iridium thermal ALD on Ir(111) with [Ir(η⁵-C5H4Me)(η⁴-1,3-C6H8)] as the metal source and H2 as the counter-reactant (doses: 10 Pa for 2 s then 100 Pa for 10 s, with 5 s purges, chd: 1,3-cyclohexadiene) was studied in a mean-field microkinetic model on r²SCAN+rVV10//rev-vdW-DF2 (worse than guessing on published processes) (remark: this model missed its lab check; the model has no sink for the precursor's carbon, so any that stays limits growth; no growth of Ir; that may be false, as this functional puts deposition too far uphill), where its net per-cycle Ir growth at 200 °C equals 0.00 atoms/nm².